Computed values

Calculations on the reaction O-Co(C5H5)* + NH3 → O-Co(NH2)* + CpH (co-reactant's ligand exchange; following O-H* + CoCp2 → O-Co(C5H5)* + CpH; the grafted Co is bonded to one O and one OH of the surface) on SiO$_{2}$(101) surface (α-cristobalite) bearing 4.9 OH/nm² as single silanols (1.63 nm² surface cell) with r2SCAN+rVV10 (remark: its electronic state is in doubt; the reference surface isn't in its lowest form) yield a ΔE$_{ZPE}$ of the TS with respect to the separated reactants of 0.07 eV, a change in the pre-reaction adsorption energy on including ZPE of 0.16 eV and a zero-point correction to ΔE$_{rxn}$, from the separated reactants to the separated products of -0.03 eV.